At the r2SCAN level, SnAgZrMg [Pmmm] shows a DOS at EF of 0.37 per eV per atom.

According to r2SCAN, Sn2Ag2Y [P4/nmm] has a DOS at EF of 0.30 per eV per atom.

At the r2SCAN level, Hg19Rb5 [I4/m] shows a DOS at EF of 0.31 per eV per atom.

According to r2SCAN, RhLaAsF [P4/nmm] has a DOS at EF of 0.29 per eV per atom.